DFT results

Q: What does r2SCAN+rVV10 with HSE06 band edges give for ZnSb(100) with an YGe3(010) overlayer (remark: this method failed a lab check: a barrier's change between two metals on one substrate)?
A: The electron Schottky barrier is 0.63 eV and the hole Schottky barrier is -0.05 eV.

Task: estimate the r2SCAN+rVV10 with HSE06 band edges result for P4/mmm Sr2Nb5O9(001) on Imma Zn2SnO4(010) [spinel (110)] (remark: this method failed a lab check: a barrier's change between two metals on one substrate).
Answer: electron Schottky barrier 0.08 eV

Task: estimate the r2SCAN+rVV10 with HSE06 band edges result for the 1L Bi2Se3/MoSi2(110) interface (remark: the sheet didn't stay whole; this method failed a lab check: a barrier's change between two contacts, against spectra).
Answer: electron Schottky barrier -0.879 eV

Q: What does r2SCAN+rVV10 with HSE06 band edges give for Ag(111) on LaInO3(010) (orthorhombic perovskite structure)?
A: The electron Schottky barrier is 2.56 eV.

Q: What does r2SCAN with HSE06 band edges give for Au on Ga2AsSb(001) (remark: this method failed a lab check: a barrier's change between two contacts on one III–V crystal; this method failed a lab check: a barrier's change between two nitrides or other such compounds on Si or Ge)?
A: The electron Schottky barrier is 0.27 eV and the hole Schottky barrier is 0.14 eV.

Q: What does r2SCAN+rVV10 with HSE06 band edges give for In2O3(100) with a cubic NbN(100) overlayer (remark: this method failed a lab check: a barrier's change between two metals on one substrate)?
A: The electron Schottky barrier is -0.32 eV and the hole Schottky barrier is 2.92 eV.

Q: What does r2SCAN+rVV10 with HSE06 band edges give for Bi2In4S9(001) with a MnPt(110) overlayer (remark: this method failed a lab check: a barrier's change between two metals on one substrate)?
A: The electron Schottky barrier is 0.24 eV.

Q: What does r2SCAN+rVV10 with HSE06 band edges give for the 1L Bi2Se3/Hf(10-10) interface (remark: the sheet didn't stay whole; this method failed a lab check: a barrier's change between two contacts, against spectra)?
A: The electron Schottky barrier is -0.526 eV.

Task: estimate the r2SCAN+rVV10 with HSE06 band edges result for the 1L Bi2Se3/Cd(0001) interface (remark: this method failed a lab check: a barrier's change between two contacts, against spectra).
Answer: electron Schottky barrier -0.962 eV and hole Schottky barrier 1.734 eV

Q: What does r2SCAN+rVV10 with HSE06 band edges give for SrCO3(101) with a TaAs(001) overlayer (remark: this method failed a lab check: a barrier's change between two metals on one substrate)?
A: The electron Schottky barrier is 3.74 eV and the hole Schottky barrier is 2.66 eV.

Task: estimate the r2SCAN+rVV10 with HSE06 band edges result for GeSb2Te4(0001) with a Cr(111) overlayer (remark: this method failed a lab check: a barrier's change between two metals on one substrate).
Answer: electron Schottky barrier -0.02 eV and hole Schottky barrier 0.15 eV

Task: estimate the r2SCAN with HSE06 band edges result for the Ga–InGaAs2(110) interface (remark: this method failed a lab check: a barrier's change between two contacts on one III–V crystal; this method failed a lab check: a barrier's change between two nitrides or other such compounds on Si or Ge).
Answer: electron Schottky barrier 0.14 eV and hole Schottky barrier 0.38 eV